Calculated properties

compound, space group, method, strongest infrared line [cm-1], strongest infrared line's intensity [km/mol], total infrared intensity [km/mol], highest polar longitudinal frequency [cm-1]
Ba1 Ca1 Cu1 O3, C2/m, r2SCAN and HSE06, 318, 565, 3683, 610
SrCuCoF6, C2, r2SCAN+U and HSE06, 376, 356, 1841, 524
BaMg2Bi2, P-3m1, r2SCAN+rVV10 and r2SCAN, 193, 674, 1132, 246
Ge1 In2 Ni1 O6, R3, r2SCAN+U and HSE06, 461, 2357, 6875, 678
La1 N1 O4, Pcca, r2SCAN+rVV10 and r2SCAN, 1564, 1145, 4463, 1635
Rb2HgF4, I4/mmm, r2SCAN, 379, 404, 1225, 424
Cr1 In1 Mg1 O4, P4122, r2SCAN+U and HSE06, 436, 817, 4641, 727
Ca2 N3 Nb1, C2/c, r2SCAN, 596, 2096, 9392, 784
Ho1 O4 P1, I41/amd, r2SCAN, 991, 2152, 4714, 1189
defect chalcopyrite HgGa2Se4, -, r2SCAN+rVV10 and r2SCAN, 234, 511, 1380, 274
PrScO3, Pnma, r2SCAN, 330, 741, 5395, 657
orthorhombic MnGeN2, -, r2SCAN and HSE06, 588, 687, 3519, 801